crystal & symmetry & system & method & result \\
\hline
ScCu2Sn3 & P6/mmm & - & DFT-LDA & density of states within about 0.2 eV of the Fermi level 0.663 states/eV per atom; elastic constant C11 80.12 GPa; elastic constant C12 91.16 GPa; elastic constant C13 57.56 GPa; elastic constant C33 163.8 GPa; elastic constant C44 -13.67 GPa \\
ZrNi$_4$Ag & F-43m, cubic & (001) in-plane biaxial strain of +1.2% & EAM (force field) & volume 13.4 Å³ per atom \\
tetragonal WO3 & P4/ncc & +1.5% uniaxial strain along [110] & PET-OMAD-S (machine-learned potential) & energy relative to the unstrained cell 2.193 meV/atom; uniaxial stress, positive in tension 3.600 GPa \\
Zr$_2$S$_2$SeTe & P3m1, trigonal & - & rVV10 & lowest optical phonon at the zone centre (negative if imaginary) 26.20 cm⁻¹ \\